Simulation summary

| Crystal | Symmetry | System | Theory | Result |
|---|---|---|---|---|
| NbFeAs | F-43m | (110) surface, no spin | r2SCAN | surface formation energy 2.33 J/m2 |
| BeHfMg15Si15As24P8(1-10) | P1 | - | r2SCAN | surface formation energy 0.78 J/m2 |
| RuZrSb(111) | F-43m | - | r2SCAN | surface formation energy 1.43 J/m2 |
| AuCaSb | F-43m | - | r2SCAN | net magnetization 0.00 μ_B/atom |
| Pb3Ba3KCl13 | R3 | - | r2SCAN | heat of formation -2.13 eV/atom |
| YTlO2 | R-3m | - | r²SCAN+rVV10 | net magnetization 0.00 μ_B/atom |
| GaP2O2N3(010) | Pbam | - | r2SCAN | ionization potential (IP) 7.44 eV |
| NaCl-type LaO(100) | - | - | r2SCAN | surface formation energy 0.85 J/m2 |
| HfCs12SiTe2F16 | P-3m1 | - | r²SCAN+rVV10 | net magnetization 0.00 μ_B/atom |
| Na2GeO3 | C2/m | - | HISS | HISS-predicted energy gap 6.13 eV; calculated HISS minimum direct gap minus fundamental gap 0.17 eV |
| AlCu4Ba | Cmmm | - | a learned potential, on a structure that the potential relaxed and DFT didn't | volume after relaxation with a machine-learning interatomic potential instead of DFT 17.68 Å^3/atom; MLIP formation energy (MLIP-relaxed structure, no DFT relaxation) -0.057 eV/atom; energy relative to competing phases from a machine-learning potential, on a geometry optimized with the potential but not with DFT 80 meV per atom |
| PbInTlHf4B2N | R3m | - | r2SCAN | density ρ 12.34 g/cm^3; formation energy with respect to competing phases 67 meV per atom; cohesive energy E_c 5.75 eV/atom; density of states at the Fermi energy 0.27 per eV per atom |